- bare Ru(0001) versus amorphous Si2N2O with 1.7 NH2, 3.4 OH and 3.4 NH per nm², initial uptake of bis(cyclopentadienyl)ruthenium with no inhibitor, precursor pressure at the surface 10 Pa: transition-state theory on rev-vdW-DF2//r2SCAN+rVV10 (no better than guessing on published processes) (remark: this method missed its lab check on sticking probabilities; first steps on ideal surfaces, not a film's selectivity; one patch of a glass that a learned potential made; the limits are for a further step that takes 1 s or no time; the slab has a lower form; this approach missed its lab check on selectivity; uptake on Ru(0001) may be too high) lower bound on log10 of the ratio of uptake rates, Ru(0001) to Si2N2O, at 150 °C 21.5, upper bound of log_10(r_Ru(0001)/r_Si2N2O), r = uptake rate, at 150 °C 25.2